Simulation summary

## C4Br4S3 (space group P-1, triclinic)
rVV10 results
Hill shear modulus: 6.16 GPa
E_VRH: 16.27 GPa
νH: 0.320